Simulation summary

Compound, System, Functional, Remark, Result
adsorbed H2S on amorphous SiO2 at an OH coverage of 4.1 groups per nm², "molecular adsorption, coverage 0.69 nm⁻²", ωB97M-V//r2SCAN+rVV10, "the same calculation in r2SCAN+rVV10 missed its lab check; one small patch, and a learned potential made the glass; the surface is metastable, as it has a lower form", binding energy to the surface (negative if bound) -0.46 eV
AlI* on Al/Ni-terminated NiAl(110) precovered with 3.2 I*/nm², surface cell area 0.94 nm², rev-vdW-DF2, this method missed its lab check on clean surfaces, ΔE_ads (negative for stable adsorption) -2.62 eV; weakening of adsorption relative to the clean surface (positive if weaker) -0.20 eV
atomic Cl adsorbed on bare 4H-SiC(11-20), areal density of adsorbates: 0.93 nm⁻², r2SCAN+rVV10, this method missed its lab check, binding energy to the surface (negative if bound) -3.59 eV; energy of adsorption from half an isolated Cl2 molecule -2.28 eV
CO2 adsorbed on the N/Ti-terminated TiN(100) surface, -, rev-vdW-DF2, this method missed its lab check, "ΔE_ads (negative for stable adsorption) -0.89 eV; energy of formation from H2O(g), CH4(g) and H2(g) 1.10 eV"
EtSH adsorbed on bare monoclinic HfO2(001), "molecular adsorption, coverage 0.95 nm⁻²", HSE06-D3//r2SCAN+rVV10, "not checked against measurements; the surface is metastable, as it has a lower form; at best metastable, as a reacted form is lower in r2SCAN+rVV10", binding energy to the surface (negative if bound) -1.34 eV
PH3 adsorbed on GaN(0001) with OH on 3/4 of the top Ga atoms and H2O on the remaining 1/4, "molecular adsorption, coverage 0.95 nm⁻²", rev-vdW-DF2//r2SCAN+rVV10, "not checked against measurements; the slab has an unscreened polarization field; the surface is metastable, as it has a lower form", binding energy to the surface (negative if bound) -0.27 eV
"GeCl4 adsorbed on bare Si(100), with buckled dimers (p(2×2))", "coverage 0.85 per nm², intact", ωB97M-V//r2SCAN+rVV10, "the same calculation in r2SCAN+rVV10 missed its lab check; at best metastable, as a reacted form is lower in r2SCAN+rVV10", binding energy to the surface (negative if bound) -0.59 eV
BH2N(C(CH3)(NCH3))(CH3) on a (111)-oriented Cu surface, -, r2SCAN+rVV10//rev-vdW-DF2, the same calculation in rev-vdW-DF2 missed its lab check, "ΔE_ads (negative for stable adsorption) -1.73 eV; formation energy (gas-phase reference states: BH3, NH3, CH4, H2) 2.05 eV"
"iPrNH2 adsorbed on hydroxylated α-Al2O3(0001), with 15.3 bridging OH per nm²", "molecular adsorption, coverage 0.73 nm⁻²", HSE06-D3//r2SCAN+rVV10, not checked against measurements, binding energy to the surface (negative if bound) -0.68 eV
Ru(chd)(CO)3 adsorbed on Ru(0001) precovered with 10.1 O per nm², "1.59 nm² cell, chd: 1,3-cyclohexadiene", rev-vdW-DF2, this method missed its lab check on clean surfaces, ΔE_ads (negative for stable adsorption) -1.50 eV; weakening of adsorption relative to the clean surface (positive if weaker) 2.23 eV
Cr(CO)6 on clean Mo(110), "molecular adsorption, coverage 0.89 nm⁻²", rev-vdW-DF2, the same calculation in r2SCAN+rVV10 missed its lab check, binding energy to the surface (negative if bound) -4.49 eV
pyridine adsorbed on bare monoclinic ZrO2(-111), "molecular adsorption, coverage 0.75 nm⁻²", RPA+rSE@PBEsol//r2SCAN+rVV10, not checked against measurements, binding energy to the surface (negative if bound) -1.45 eV
CoCp(CO)2 adsorbed on amorphous Si3N4 with 4.3 NH2 and 4.3 NH per nm², "molecular adsorption, coverage 0.86 nm⁻²", HSE06-D3//r2SCAN+rVV10, "not checked against measurements; one small patch, and a learned potential made the glass; the surface is metastable, as it has a lower form", binding energy to the surface (negative if bound) -0.81 eV
SiCl4 adsorbed on graphite(0001), "molecular adsorption, coverage 0.77 nm⁻²", RPBE-D3//r2SCAN+rVV10, not checked against measurements, binding energy to the surface (negative if bound) -0.39 eV
aniline adsorbed on bare AlN(10-10), "coverage 1.08 per nm², intact", HSE06-D3//r2SCAN+rVV10, not checked against measurements, binding energy to the surface (negative if bound) -2.51 eV
Cl2 adsorbed at the hydroxylated (111) facet of bixbyite-structured Y2O3 bearing 3.1 bridging OH groups per nm², "molecular adsorption, coverage 0.52 nm⁻²", RPBE-D3//r2SCAN+rVV10, "not checked against measurements; partly dissociated, with a bond stretched by over 18%", binding energy to the surface (negative if bound) -1.02 eV